Simulation summary

triclinic SnIn2Te5 (space group P1); HISS; computed E_g 1.3 eV
anti-ThCr2Si2-type BiGd2O2, (001) biaxial strain, ε = -2%; r2SCAN; computed E_g 0.0 eV
BeHg2O3 (space group Imm2); PBE0; computed E_g 1.1 eV
rhombohedral PtPdF6 (space group R-3), under uniaxial strain of -1% in the [0001] direction; r2SCAN+SOC; computed E_g 0.0 eV
hexagonal NbZrN2 (space group P-6); r2SCAN; computed E_g 0.0 eV
monoclinic Li2La2Mg2Si3Ge (space group C2); HSE06; computed E_g 0.0 eV
hexagonal ZnSn2N (space group P6_3/mmc); HSE06; computed E_g 0.0 eV
triclinic TlHSe (space group P-1); r2SCAN+D3(BJ)+SOC; computed E_g 0.7 eV
tetragonal Co2ZrHfAs2 (space group P-4m2); PBEsol+U; computed E_g 1.2 eV
cubic carbon ditelluride (CTe2) (space group Pa-3), pressurized to 1.5 GPa; B3LYP; computed E_g 1.9 eV
tetragonal Al5NiY (space group P4/mmm); vdW-DF3-opt2; computed E_g 0.0 eV
orthorhombic RuZr2Si2 (space group Immm), under uniaxial strain of -0.5% in the [001] direction; HSE06; computed E_g 0.0 eV
orthorhombic Be2Cd2S3Se (space group Amm2), pressurized to 10 GPa; CAM-B3LYP; computed E_g 5.6 eV
tetragonal strontium orthogermanate (Sr2GeO4) (space group I4/mmm), (001) biaxial strain, ε = -1%; PBEsol; computed E_g 2.9 eV
LaCo2Al (space group R-3m), on the lattice of LaPd2Al; PBEsol+DMFT; computed E_g 0.0 eV
tetragonal TaTiAl (space group P4/nmm), constrained to the MgTiTa lattice; HSE06; computed E_g 0.0 eV
tetragonal Zn2SnCdTe4 (space group I-4), under uniaxial strain of -1.5% in the [001] direction; vdW-DF2; computed E_g 0.3 eV
orthorhombic Al3P2As (space group Imm2), (001) in-plane biaxial strain of +1.6%, no out-of-plane cell relaxation; HSE06; computed E_g 2.2 eV
tetragonal aluminium nitride (AlN) (space group P4_2/mnm), (110) biaxial strain, ε = +1%; B3PW91; computed E_g 5.5 eV; vs expt.: unstrained AlN (hexagonal, P63mc): band gap = 6.3 eV
hexagonal In2Ba (space group P6_3/mmc); r2SCAN+SOC; computed E_g 0.0 eV
tetragonal Zr2HfSc (space group P4/mmm); PBEsol+SOC; computed E_g 0.0 eV
tetragonal RuTa5 (space group P4/mmm); r2SCAN+SOC; computed E_g 0.0 eV
tetragonal CuNi2Nb (space group P4/mmm); HISS; computed E_g 0.0 eV
L12 SnPd3, (001) in-plane biaxial strain of +3.6%, no out-of-plane cell relaxation; vdW-DF2; computed E_g 0.0 eV
trigonal Al3Cu2 (space group P-3m1), under uniaxial strain of -1% in the [11-20] direction; HSE06; computed E_g 0.0 eV
rhombohedral Ta4Ti (space group R-3m), (0001) biaxial strain, ε = -1.2%; HISS; computed E_g 0.0 eV
orthorhombic germanium ditelluride (GeTe2) (space group Fdd2), (001) biaxial strain, ε = -3%; DD-r2SCANH; computed E_g 1.3 eV; vs expt.: GeTe2 (phase not stated): optical gap = 0.81 eV (film, annealed at 160 °C, partly crystallised, Tauc plot)
Fe6Pt4NiPd (space group I4/mmm); HSE06; computed E_g 0.0 eV
orthorhombic CuGeTe (space group Pmn2_1), constrained to the PdGeTe lattice; HSE06; computed E_g 0.0 eV
orthorhombic Al2TiSi (space group Cmcm); SCAN+rVV10; computed E_g 0.0 eV
trigonal In2Cu2Co (space group P3m1), pressurized to 8 GPa; HSE12s; computed E_g 0.0 eV
monoclinic AlScN2 (space group C2/m); LDA (VWN); computed E_g 0.6 eV